First-principles data

DFT-r2SCAN run on orthorhombic Ag2CdGeS4 (No. 31) finished: rms displacement along one axis (S, 0 K) = 5.4 pm, rms displacement along one axis (S, 300 K) = 12.7 pm, rms displacement along one axis (Ge, 0 K) = 4.2 pm, rms displacement along one axis (Ge, 300 K) = 10.5 pm, rms displacement along one axis (Ag, 0 K) = 5.7 pm, rms displacement along one axis (Ag, 300 K) = 18.5 pm
DFT-r2SCAN run on 2H-molybdenum diselenide finished: rms displacement along one axis (Se, 0 K) = 3.7 pm, rms displacement along one axis (Se, 300 K) = 7.9 pm, rms displacement along one axis (Mo, 0 K) = 3.2 pm, rms displacement along one axis (Mo, 300 K) = 7.1 pm
DFT-r2SCAN run on rhombohedral BaGe7P12 (No. 148) finished: rms displacement along one axis (P, 0 K) = 5.0 pm, rms displacement along one axis (P, 300 K) = 9.0 pm, rms displacement along one axis (Ge, 0 K) = 4.1 pm, rms displacement along one axis (Ge, 300 K) = 8.7 pm, rms displacement along one axis (Ba, 0 K) = 5.0 pm, rms displacement along one axis (Ba, 300 K) = 15.4 pm
DFT-r2SCAN run on hexagonal lithium niobite (No. 194) finished: rms displacement along one axis (Li, 0 K) = 8.6 pm, rms displacement along one axis (Li, 300 K) = 10.9 pm, rms displacement along one axis (O, 0 K) = 5.0 pm, rms displacement along one axis (O, 300 K) = 6.3 pm, rms displacement along one axis (Nb, 0 K) = 2.8 pm, rms displacement along one axis (Nb, 300 K) = 4.5 pm
DFT-r2SCAN run on Pb2ZrTiO6 (I4mm) finished: rms displacement along one axis (O, 0 K) = 6.3 pm, rms displacement along one axis (O, 300 K) = 10.6 pm, rms displacement along one axis (Ti, 0 K) = 3.8 pm, rms displacement along one axis (Ti, 300 K) = 7.0 pm, rms displacement along one axis (Zr, 0 K) = 3.3 pm, rms displacement along one axis (Zr, 300 K) = 6.8 pm
DFT-r2SCAN run on tetragonal BaSr2PbF8 (No. 139) finished: rms displacement along one axis (Pb, 0 K) = 3.4 pm, rms displacement along one axis (Pb, 300 K) = 9.2 pm